Calculated properties

Hf3TiP4 (P3m1, no. 156), pressure: 5 GPa; HSE06; volume: 17 Å³/atom